Calculated properties

Task: estimate the DFT (r2SCAN) result for MgHfAl (space group P-6).
Answer: calculated density 6.40 g/cm3, energy relative to competing phases 45 meV atom⁻¹, cohesive energy 4.16 eV per atom and density of states at the Fermi level 0.42 per eV per atom

Q: What does r2SCAN+rVV10 give for Cu2HgBeO5 (space group P1)?
A: The magnetic moment is 0.00 Bohr magnetons per atom.

Task: estimate the DFT (r2SCAN) result for Mn2Cu2ZnAl (space group C2/m).
Answer: K0 110 GPa

Task: estimate the DFT (r2SCAN) result for V2Mn3Ga(10-12) surface (space group P-3m1).
Answer: specific surface energy 2.02 J/m^2

Q: What does r2SCAN+U give for Cu2MnFeO4 (space group P-1)?
A: The magnetic moment is 0.00 Bohr magnetons per atom.

Task: estimate the DFT (r2SCAN) result for ScGaSiO5 (space group Pnnm).
Answer: formation energy -2.96 eV per atom

Task: estimate the r2SCAN+U result for Sc3VO6 (space group R-3) (remark: not an altermagnet).
Answer: current spin polarization along the optimal direction 0.00 %, largest altermagnetic splitting between spin-up and spin-down bands 0.00 eV and average AM spin splitting 0.000 eV

Q: What does DFT (r2SCAN) give for Sn7NbS12 (space group Pm) (remark: the magnetic order is undecided)?
A: The magnetic moment is 0.05 Bohr magnetons per atom.

Task: estimate the r2SCAN+U result for LaMnF6 (space group C2/c).
Answer: formation energy -3.58 eV per atom

Q: What does hybrid DFT (HSE06) give for CaMg15Si8 (space group R3m)?
A: The calculated band gap is 0.41 eV.

Task: estimate the r2SCAN+rVV10 result for Cs2KAs (space group P63/mmc).
Answer: calculated band gap 0.38 eV

Task: estimate the DFT (r2SCAN) result for CaIn2TiO6 (space group Ibca).
Answer: formation energy -2.52 eV per atom